Computed values

At the HSE level, self-trapped holes (a peroxide at charge +2) in amorphous In-Ga oxide (In:Ga = 1:1) (on atoms within a few Å of an O site at the top of the valence band, originally bonded to Ga at 1.91 Å, In at 2.04 Å, In at 2.13 Å) (remark: a learned potential made the glass; not checked against measurements, and a related check on crystals missed; one site in one model) shows a transition level ε(2+/0) measured down from the CBM of 1.94 eV and a transition level ε(2+/0) measured from the VBM of 0.90 eV.
According to DD-PBE0, the F dopant at the O site of amorphous Ga-Zn-O with cation ratio Ga:Zn = 2:1 (O site originally coordinated by two Ga at 1.81 and 1.88 Å and one Zn at 1.99 Å) (remark: a learned potential made the glass; not checked against measurements; one site in one model) has a transition level ε(+/−) measured down from the CBM of 0.51 eV.
At the HSE level, O_i in a-In2O3 (at a site where it relaxes in charge state 0 to a peroxide ion, with O–In bonds of 2.13 and 2.21 Å on one O and 2.18 and 2.28 Å on the other) (remark: a learned potential made the glass; not checked against measurements, and a related check on crystals missed; a single hole may be bound too weakly; one site in one model) shows a transition level ε(0/−) measured down from the CBM of -0.17 eV, a transition level ε(−/2−) measured down from the CBM of 0.79 eV, a transition level ε(0/−) measured from the VBM of 2.16 eV and a transition level ε(−/2−) measured from the VBM of 1.20 eV.
At the HISS level, F on O's site in amorphous In-Ga-Zn oxide (In:Ga:Zn = 1:1:2) (at an O site originally bonded to Ga at 1.80 Å, Ga at 1.88 Å, Zn at 1.96 Å) (remark: a learned potential made the glass; not checked against measurements; one site in one model) shows a transition level ε(+/−) measured down from the CBM of -0.16 eV.
At the HSE level, interstitial O in amorphous In-Zn oxide (In:Zn = 1:1) (at a site where it rests at charge 0 as a peroxide ion, with O bonded to Zn at 2.01 Å, Zn at 2.09 Å, In at 2.22 Å, and O bonded to In at 2.15 Å, In at 2.46 Å) (remark: a learned potential made the glass; not checked against measurements, and a related check on crystals missed; the RPA puts such levels lower in energy; one site in one model) shows a transition level ε(0/2−) measured down from the CBM of 0.79 eV.
At the dielectric-dependent range-separated hybrid r²SCAN level, an adatom of W on free-standing monolayer h-BN (remark: the conduction band edge is a weakly bound state; such values missed their lab check) shows a transition level ε(+/0) measured down from the CBM of 4.84 eV and a transition level ε(0/−) measured down from the CBM of 1.22 eV.
According to r²SCAN, self-trapped holes (peroxide, charge state +2) in amorphous In-Zn-O (In:Zn = 1:3) (on atoms within a few Å of an O site at the top of the valence band, originally bonded to Zn at 1.96 Å, Zn at 2.03 Å, In at 2.17 Å, In at 2.18 Å) (remark: a learned potential made the glass; not checked against measurements, and a related check on crystals missed; a single hole may be bound too weakly; one site in one model; a lower form of another sort isn't counted) has a transition level ε(2+/+) measured down from the CBM of 0.83 eV and a transition level ε(2+/+) measured from the VBM of 0.11 eV.
According to HSE06 (relaxed in HSE06), N on O's site in amorphous In-Ga-Zn oxide (In:Ga:Zn = 2:2:1) (at an O site originally bonded to Ga at 1.93 Å, In at 2.09 Å, Zn at 2.15 Å, In at 2.15 Å) (remark: a learned potential made the glass; not checked against measurements, and a related check on crystals missed; one site in one model) has a transition level ε(+/0) measured down from the CBM of 0.86 eV, a transition level ε(0/−) measured down from the CBM of 0.79 eV, a transition level ε(+/−) measured from the VBM of 1.68 eV, a transition level ε(+/0) measured from the VBM of 1.65 eV and a transition level ε(0/−) measured from the VBM of 1.72 eV.
According to HSE, one N atom replacing one O atom in a-InGaZnO4 at a reduced density of 4.75 g/cm³ (O site, original bond lengths 1.82 Å (Ga), 2.07 Å (In), 2.17 Å (In)) (remark: a learned potential made the glass; not checked against measurements, and a related check on crystals missed; the RPA puts such levels lower in energy; one site in one model) has a transition level ε(+/−) measured down from the CBM of 1.04 eV.
At the r²SCAN level, O-site vacancy in 1:2 In:Zn amorphous oxide (cation atomic ratio) (number of atoms: 156, sample index: 1) (remark: a learned potential made the glass; not checked against measurements; the RPA puts such levels lower in energy) shows a thermodynamic (+2/0) level measured downwards from the conduction band minimum, with the site optimized separately for each charge state of -0.76 eV.
At the DD-PBE0 level, the N dopant at the O site of amorphous In-Zn-O with cation ratio In:Zn = 2:1 (at an O site with original Zn–O bonds of 1.96 and 2.04 Å and In–O bonds of 2.13 and 2.20 Å) (remark: a learned potential made the glass; not checked against measurements, and a related check on crystals missed; one site in one model) shows a transition level ε(+/−) measured down from the CBM of 0.90 eV and a transition level ε(+/−) measured from the VBM of 1.72 eV.
According to r²SCAN, interstitial O2 in a-InGaZnO with In:Ga:Zn = 3:1:2 (at a site beside a void where it rests at charge 0 as a triplet O2 molecule, with O bonded to In at 2.64 Å, and O bonded to In at 2.53 Å, In at 2.59 Å) (remark: a learned potential made the glass; not checked against measurements, and a related check on crystals missed; one site in one model) has a transition level ε(0/2−) measured down from the CBM of 0.81 eV, a transition level ε(0/−) measured down from the CBM of 0.71 eV and a transition level ε(−/2−) measured down from the CBM of 0.92 eV.